r²SCAN run on Ti at the coincidence interface of Rh(111) with bcc Ta(110), one solute atom per 0.75 nm², matched at 6:5 surface cells, rotated by 19.5°, Ta strained by -0.4% and -2.4% (remark: this method missed its lab check; an idealized interface, with no sites tried inside the Ta; the host has moments that may be an artifact; the conductor would break within itself first) finished: ΔW_sep per solute atom (Rice-Wang), solute on the Ta fracture surface, negative for embrittlement = 2.95 eV, Δ(2γ_int), solute on the Ta fracture surface = 0.63 J m⁻²
ωB97M-V//ωB97X-D3(BJ) run on the gas-phase dissociation TiPh(OMe)3⁺ → Ti(OMe)3 + Ph⁺ (remark: not checked against measurements) finished: reaction energy for dissociation at 0 K = 2.91 eV
r2SCAN+rVV10 on rescaled r2SCAN geometries run on cubic Al (space group Fm-3m, No. 225), Sᵢ diffusion (remark: not checked against measurements; the barrier differs much at the rougher settings that chose the path) finished: migration energy for three-dimensional diffusion excluding zero-point energy = 0.43 eV, ZPE-corrected 3D migration barrier (ZPE from r2SCAN) = 0.40 eV
rev-vdW-DF2 run on Mo(PF3)6 adsorbed on Mo/Si-terminated tetragonal MoSi2(110) (remark: this method missed its lab check on binding energies) finished: adsorption Gibbs free energy ΔG_ads(T, p) at T = 200 °C and p = 10 Pa, harmonic approximation = 0.82 eV, adsorption Gibbs free energy ΔG_ads(T, p) at T = 300 °C and p = 10 Pa, harmonic approximation = 1.10 eV, adsorption Gibbs free energy ΔG_ads(T, p) at T = 400 °C and p = 10 Pa, harmonic approximation = 1.37 eV